First-principles data

| compound | space group | system | functional | remark | result |
|---|---|---|---|---|---|
| NO on the clean, siloxane-closed (0001) surface of α-quartz SiO₂ | - | molecular adsorbate, areal density 0.70 nm⁻² | RPBE-D3//r2SCAN+rVV10 | not checked against measurements | Ead (negative values indicate attraction to the surface) -0.13 eV |
| InGaZnO₄ quenched into the amorphous state at 270 K ps⁻¹ | - | In atom (bonded to 5 O and 1 H; to 5 O without the defect; 1.88 Å from the defect) at interstitial H (charge -1; as H on metal; nearest metals Zn at 1.6 Å, In at 1.9 Å, Zn at 2.9 Å, In at 3.1 Å and Ga at 3.2 Å) | LAK on r2SCAN geometries | such values missed their lab check, which had only other elements; a learned potential made the glass; usually not the lowest form at this charge | quadrupole coupling constant C_Q of ¹¹⁵In -213 MHz |
| monoclinic HfO2 | P21/c | Ti on Hf's site next to interstitial H, charge 0, spin 1/2, about C1 symmetry, nucleus: Hf with 7 O at 2.04 to 2.24 Å, 3.51 Å from the atom with the most spin | r2SCAN on HSE06 geometries | hardly checked against measurements for such a metal; the isotropic part lacks core polarization | isotropic component of the ¹⁷⁷Hf hyperfine tensor 5.31 MHz; ¹⁷⁷Hf dipolar HFC A_dip (A∥ = A_iso + 2A_dip) 0.17 MHz |